{"compound": "Hf(N(CH3)2)3N adsorbed on Hf/N-terminated HfN(100)", "method": "optB88-vdW//rev-vdW-DF2", "remark": "the same calculation in rev-vdW-DF2 missed its lab check; the program warned about an electronic state", "E_f (vs. Hf(s), CH4(g), NH3(g), H2(g)) [eV]": -0.38}
{"compound": "gaseous IrCl3", "method": "r2SCAN-D4//PBE0-D3(BJ)", "relative energy of the singlet state with respect to the triplet [kJ mol⁻¹]": 18.8}
{"compound": "β-gallia", "system": "Cu substitutional on Ga (Cu_Ga), charge 0, spin 1, on the Ga site with 6 O at a mean 2.00 Å, about Cs symmetry, nucleus: O with 3 Ga at 1.87 to 2.07 Å and 1 Cu at 2.05 Å, 2.05 Å from the atom with the most spin, mean of 2 alike", "method": "PBEsol on HSE06 geometries", "isotropic part of the ¹⁷O hyperfine tensor [MHz]": -21.0, "uniaxial hyperfine constant b of the oxygen-17 nucleus (A∥ = a + 2b) [MHz]": -11.4, "¹⁷O quadrupolar coupling constant CQ [MHz]": -2.31, "local spin population from Voronoi analysis [electrons]": 0.136}
{"compound": "freestanding (001)-oriented monoclinic ZrO2 (P21/c) thin film with a thickness of 6 cation layers", "system": "1 O replaced by 2 F apiece on each surface per 27 Å² cell", "method": "one-shot HSE06 on r2SCAN+rVV10 orbitals and geometries", "remark": "this method missed its lab check; the k-mesh can miss a band edge", "bulk-referenced ionization potential (average of the two surfaces) [eV]": 8.45}
{"compound": "alpha-aluminium oxide", "system": "Au in an interstitial position (Au_i), total spin moment of 0 μB in the +5 charge state and 1 μB in the +4 charge state", "method": "HISS", "remark": "the same atoms are lower as another defect; one charge is never the lowest (negative U); an unsure charge correction; this method missed its lab check", "(5+/4+) charge transition level above the VBM [eV]": 0.71, "(5+/4+) charge transition level below the CBM [eV]": 8.74}
{"compound": "gaseous Ru(PMe3)", "system": "name: (trimethylphosphine)ruthenium", "method": "ωB97M-V without VV10//ωB97X-D3(BJ)", "remark": "not checked against measurements", "average static electronic dipole polarizability [Å³]": 19.3}
{"compound": "Ru(cyclo[C(CH(CH3)2)CHCHC(CH2)CHCH])(tmm) adsorbed on Ru(0001)", "system": "tmm: trimethylenemethane", "method": "rev-vdW-DF2", "shortest bond between an Ru atom of the adsorbate and an Ru atom of the surface [Å]": 2.33, "shortest C-Ru distance (adsorbate C, surface Ru) [Å]": 2.14, "longest Ru-C bond length in the adsorbate [Å]": 2.22, "r_max(C–C), adsorbate-internal bonds [Å]": 1.54}
{"compound": "inward transport of silicon atoms at the (110)-oriented tantalum surface", "system": "1.6 Si atoms/nm², from its most stable site on the surface to that 2.15 to 4.3 Å deep", "method": "r2SCAN+rVV10 on rescaled rev-vdW-DF2 geometries", "remark": "not checked against measurements; the saddle leads to a state with a displaced host atom", "overall electronic energy barrier (w/o ZPVE) [eV]": 4.30}
{"compound": "process e⁻ + Co(O2CH) → Co⁻ + O2CH (DEA, gas phase)", "method": "CCSD(T)//ωB97X-D3(BJ)", "remark": "not checked against measurements", "thermochemical threshold at 0 K [eV]": 3.23}
{"compound": "Mo(NH2)(PF3)2 adsorbed on Mo/N-terminated β-Mo2N(001)", "method": "rev-vdW-DF2", "remark": "some starts fell apart, so it may be short-lived", "Bader charge on the adsorbate (net) [e]": -0.75, "work function shift on adsorption at 1 adsorbate per 1.62 nm² [eV]": 0.12, "largest harmonic frequency of the adsorbed species [cm-1]": 3427}
{"compound": "BF3 on bare, buckled-dimer Si0.5Ge0.5(100) with p(2×2) periodicity", "system": "not dissociated, surface concentration 0.82E14 cm-2", "method": "r2SCAN+rVV10", "remark": "this method missed its lab check; one random arrangement of the alloy; at best metastable, as a reacted form is lower in r2SCAN+rVV10", "adsorption energy E_ads (negative = exothermic) [eV]": -0.32}
{"compound": "the gas-phase reaction Hf(CH3)2Cp2 + Si(OH)2(OSiH3)2 → Hf(OSi(OH)(OSiH3)2)(CH3)2Cp + CpH", "system": "second reactant: a molecular model of a geminal silanol; surface modeled: silica", "method": "transition-state theory with Eckart tunneling on PW6B95-D3(BJ)//ωB97X-D3(BJ)", "remark": "not checked against measurements; part of the path wasn't followed, so the barrier may be higher", "base-10 logarithm of the limiting high-pressure rate constant k∞ in cm³ molecule⁻¹ s⁻¹ at 100 °C": -25.5, "base-10 logarithm of the limiting high-pressure rate constant k∞ in cm³ molecule⁻¹ s⁻¹ at 200 °C": -23.9, "base-10 logarithm of the limiting high-pressure rate constant k∞ in cm³ molecule⁻¹ s⁻¹ at 300 °C": -22.8, "base-10 logarithm of the limiting high-pressure rate constant k∞ in cm³ molecule⁻¹ s⁻¹ at 400 °C": -22.0}
{"compound": "cubic boron nitride (BN)", "space_group": "#216", "system": "B vacancy (V_B), charge -2, spin 1/2, about C3v symmetry, nucleus: N with 4 B at 1.56 to 1.59 Å, 2.44 Å from the atom with the most spin, mean of 3 alike", "method": "HSE", "¹⁴N principal hyperfine coupling constant (smallest in magnitude) [MHz]": 5.80, "principal component of A(¹⁴N) with the second-largest magnitude [MHz]": 5.88, "¹⁴N hyperfine A-tensor eigenvalue with the largest absolute value [MHz]": 13.5, "part of the ¹⁴N hyperfine constant a_iso due to core-electron spin polarization [MHz]": -2.30}
{"compound": "orthorhombic nickel monosilicide (NiSi)", "space_group": "#62", "system": "one N atom captured by the Ni monovacancy, nitrogen with 3 Si and 1 Ni in its coordination shell", "method": "r²SCAN", "lowest of the three local vibrational mode energies of N (host atoms fixed) [meV]": 62, "N vibrational energy ħω (middle of three modes, frozen host lattice) [meV]": 78, "highest of the three localised-mode energies of nitrogen (frozen host) [meV]": 81}
{"compound": "amorphous InGaZnO4 of low density (4.75 g/cm³)", "system": "Ga atom (bonded to 4 O; 2.46 Å from the defect) at interstitial H (charge +1; as a hydroxyl; nearest metals Ga at 2.5 Å, Ga at 2.5 Å, Zn at 2.6 Å, In at 2.9 Å and In at 3.2 Å)", "method": "r²SCAN", "remark": "such values missed their lab check; a learned potential made the glass; the structure isn't a minimum in HSE06", "⁷¹Ga QCC (C_Q) [MHz]": -13.9, "quadrupolar asymmetry parameter ηQ": 0.21}
{"compound": "methylated amorphous SiO2 with 2.8 Si-CH3/nm² and 1.4 OH/nm² (model of SiOCH)", "system": "bis(cyclopentadienyl)ruthenium adsorbed on a full inhibitor layer of acetic acid (bound by AcOH + OH* → C2H3O2* + H2O; 0.7 per nm²), surface cell area 1.45 nm², p = 10 Pa", "method": "transition-state theory on HSE06-D3(BJ)//r2SCAN+rVV10", "remark": "not checked against measurements; one patch of a glass that a learned potential made; the slab may have a lower form; with estimated vibrations", "log10(equilibrium coverage) of the molecularly adsorbed species at 250 °C, as a fraction of sites and with reactions neglected": -6.9}
{"compound": "diamond cubic elemental silicon", "space_group": "#227", "system": "vanadium at a substitutional site, charge 0, spin 1/2, about D2d symmetry, nucleus: Si with 4 Si at 2.35 to 2.36 Å, 5.98 Å from the atom with the most spin, mean of 8 alike", "method": "DD-PBE0 on HSE06 geometries", "remark": "the ground state is unsure; sensitive to the k-mesh; the isotropic part lacks core polarization", "isotropic part of the ²⁹Si hyperfine tensor [MHz]": 2.12, "anisotropic part b of the silicon-29 hyperfine interaction (where A∥ = a + 2b) [MHz]": 0.45}
{"compound": "the reaction NH3* + Cl* → NH2* + HCl* on Si-terminated ZrSi2(021) (axes c < a < b)", "method": "rev-vdW-DF2", "stretched N-H bond length in the TS geometry (bond breaking) [Å]": 1.67, "H-Cl bond length in the transition state (forming bond) [Å]": 1.39, "abs(ν_imag) at the TS, rigid slab [cm-1]": 235, "net Bader charge of the adsorbate at the transition state [e]": -0.78, "change in forward activation energy on including zero-point energy [eV]": -0.16}
{"compound": "C54 titanium disilicide", "space_group": "#70", "system": "V_Ti-mediated Ge_Ti diffusion, path: the lowest for long-range travel along one line", "method": "RPBE", "remark": "a rival form or path lies close; not checked against measurements", "lowest principal value of the elastic dipole difference, saddle point minus orientation-averaged ground state (positive = expansive) [eV]": 6.6, "ΔP2 (ΔP1 ≤ ΔP2 ≤ ΔP3), principal values of the saddle-point elastic dipole minus the orientation-averaged ground-state dipole, positive = expansive [eV]": 12.3, "maximum eigenvalue of the elastic dipole difference P_saddle − ⟨Pgs⟩, with ⟨ ⟩ the average over orientations (positive = expansive) [eV]": 15.0}
{"compound": "an isolated pair of neutral Mn and Fe atoms", "system": "lowest electronic state found, relative to the separate atoms", "method": "scalar-relativistic MP2", "remark": "not checked against measurements; far from CCSD(T), as second order isn't enough", "interaction potential at an internuclear distance of 1 Å [eV]": 49.74, "interaction potential at an internuclear distance of 1.1 Å [eV]": 24.25, "interaction potential at an internuclear distance of 1.2 Å [eV]": 9.834}
{"compound": "a-In-Zn-O (cation ratio In:Zn = 2:1)", "system": "O atom (neighbours In at 2.12 Å (which has 5 O), In at 2.16 Å (6 O), In at 2.18 Å (5 O), In at 2.24 Å (5 O)), quenched sample no. 2, free of defects", "method": "r2SCAN ΔSCF", "remark": "not checked against measurements; a learned potential made the glass", "O 1s core-level shift (CLS) from the mean O binding energy in the pristine film [eV]": 0.23}
{"compound": "an N vacancy near the interface of SiO2 on Si3N4", "system": "5.0 Å into the amorphous Si3N4 from interface 2, at a site bonded to 3 Si", "method": "HISS", "remark": "one site in one model; one charge is only metastable; the glass itself may hold the carrier; not converged with the cell's size; the same calculation in HSE06 missed its lab check", "thermodynamic transition level ε(-2/-3) relative to the valence band maximum of amorphous Si3N4 [eV]": 5.42}
{"compound": "CO2 on the hydroxylated (-111) facet of monoclinic-phase HfO2 bearing both terminal (2.3 nm⁻²) and bridging (2.3 nm⁻²) OH", "system": "coverage 0.76 per nm², reacted: CHO3 (with OH from the surface, on Hf)", "method": "RPBE-D3//r2SCAN+rVV10", "remark": "not checked against measurements; other products may be lower", "reactive adsorption energy from the gas (negative if exothermic) [eV]": -0.63}
{"compound": "extra H atom at an interstitial site in a stack of amorphous HfO2 between TiN(001) electrodes", "system": "3.2 Å deep in the electrode from interface 1, areal density 8.6×10¹³ cm⁻²", "method": "HSE", "remark": "one site in one model; only its sign was checked against measurements", "electron barrier shift (positive for an increase in effective work function) [eV]": 0.00}
{"compound": "clean (110) surface of tungsten", "system": "reaction MoCl5 → MoCl4* + Cl* at a full inhibitor layer of p-toluidine (bound by toluidine → C7H8N* + ½ H2; 2.0 per nm²), surface cell area 1.48 nm², p = 10 Pa", "method": "transition-state theory on optB88-vdW//r2SCAN+rVV10", "remark": "not checked against measurements; each molecule is taken to wait as the bound ion; the adsorbed precursor is ionized, so this holds only at about one per cell; the inhibitors move aside, over an unknown barrier; with estimated vibrations", "Arrhenius activation energy of the reaction from the adsorbed state at 400 °C [eV]": 3.07, "log10(k/s⁻¹) from the adsorbed state at 400 °C": -11.6, "log10 of the forward rate per site in s⁻¹ at 400 °C, ignoring the reverse reaction": -11.6}
{"compound": "gas-phase dissociative ionization e⁻ + Ir(acac)3 → Ir(acac)2⁺ + acac + 2 e⁻", "system": "acac: acetylacetonato", "method": "B2GP-PLYP-D3(BJ)//ωB97X-D3(BJ)", "remark": "not checked against measurements", "thermochemical threshold at 0 K [eV]": 10.42}
{"compound": "TiN (100), bare", "system": "reaction APTES → Si(OEt)2(C3H8N)* + OEt* (APTES = (3-aminopropyl)triethoxysilane), surface cell area 1.16 nm², p = 10 Pa", "method": "transition-state theory on r2SCAN+rVV10", "remark": "this method missed its lab check on sticking probabilities; crowded by its periodic images", "Arrhenius activation energy of the reaction from the adsorbed state at 250 °C [eV]": 0.86, "base-10 logarithm of the Arrhenius A factor for reaction from the adsorbed precursor state in s⁻¹ at 250 °C": 14.6, "log10(k/s⁻¹) from the adsorbed state at 250 °C": 6.3, "log10 of the forward rate per site in s⁻¹ at 250 °C, ignoring the reverse reaction": 4.2}
{"compound": "isolated system of one neutral tin atom and one neutral tungsten atom", "system": "W → Sn (at rest), vs. E_lab, classical scattering on the repulsive part of V(r), lowest state found", "method": "scalar-relativistic r2SCAN", "remark": "not checked against measurements", "nuclear stopping cross-section εn at an incident energy of 255 eV [eV Å²]": 679, "nuclear stopping cross-section εn at an incident energy of 765 eV [eV Å²]": 1310, "nuclear stopping cross-section εn at an incident energy of 2549 eV [eV Å²]": 2510, "nuclear stopping cross-section εn at an incident energy of 7646 eV [eV Å²]": 4250}
{"compound": "amorphous multicomponent oxide with In, Ga and Zn cations in a mole ratio of 2:3:1", "system": "O atom (bonded to 2 In and 1 Ga; to 3 In and 1 Ga without the defect; 2.13 Å from the defect) at an O vacancy (charge 0; the missing O was bonded to 1 In and 2 Ga; nearest metals In at 1.4 Å, Ga at 2.0 Å, Ga at 2.5 Å, Zn at 3.5 Å and Ga at 3.5 Å)", "method": "LAK on r2SCAN geometries", "remark": "such values missed their lab check; a learned potential made the glass; the sign means little, as η is near 1", "nuclear quadrupole coupling constant C_Q of ¹⁷O [MHz]": -3.95}
{"compound": "gaseous ZnH(OEt)", "method": "PBE0-D3(BJ)", "total dipole moment [D]": 1.18, "E_HOMO [eV]": -7.25, "calculated E_LUMO − E_HOMO [eV]": 6.89, "zero-point vibrational energy [kJ mol⁻¹]": 199.9, "standard molar entropy at 298 K [J/(mol K)]": 330, "harmonic ν̃ of the most intense IR band [cm-1]": 1185}
{"compound": "loss of one H atom from adsorbed CH3CH2CH3 to the Rh(211) surface, leaving CH3CH2CH2* and H*", "method": "RPBE//rev-vdW-DF2", "remark": "the reactant is unbound in this method, so this means little", "reaction barrier measured from the adsorbed reactant [eV]": 0.58}
{"compound": "dissociative electron attachment to gas-phase WOF2 yielding F⁻ and WOF", "method": "r2SCAN-D4//ωB97X-D3(BJ)", "remark": "not checked against measurements", "thermochemical threshold at 0 K [eV]": 2.82}